Simulation summary

compound, space group, system, functional, result
Au2GeSb, R-3m, -, GGA-PBEsol, volume 20.6 Å³ per atom
Co2B, #140, "beryllium-on-cobalt substitution, on 1 of 16 sublattice sites", GGA-PBEsol, substitution energy -0.37 eV
VMoP2(10-10) slab, #164, film thickness 10.9 Å, MS1, density of states within about 0.2 eV of the Fermi level 0.615 states/eV per atom
Ta2MoIr3, Pmc21, -, MACE-MPA-0 (machine-learned potential), bulk modulus 289 GPa